According to PBEsol, Ni₈Zn₅HgGe₂ (space group Cmmm) has a DOS near E_F (about ±0.4 eV) of 0.499 states/eV per atom.